Task: estimate the r²SCAN result for an O dangling bond (backed by one Si) with added H near the interface of SiO2 on Si(110) (5.8 Å into the amorphous SiO2 from interface 1) (remark: one site in one model; a lower structure may be missing; the same calculation in HSE06 missed its lab check).
Answer: binding energy (positive if bound) relative to interstitial H 5.2 Å into the amorphous SiO2 (Fermi level at the VBM of Si) 3.43 eV, binding energy (positive if bound) relative to interstitial H 5.2 Å into the amorphous SiO2 (Fermi level at mid-gap of Si) 3.43 eV and binding energy (positive if bound) relative to interstitial H 5.2 Å into the amorphous SiO2 (Fermi level at the CBM of Si) 3.43 eV